cubic cesium potassium titanium fluoride Cs$_{2}$KTiF$_{6}$ in Fm-3m; PBEsol; net magnetization 0.1 μB/atom